First-principles data

IrOs2Te6 (Pbca) by r2SCAN, harmonic → RMS displacement of Te along one axis at 298 K (r2SCAN) 0.063 Å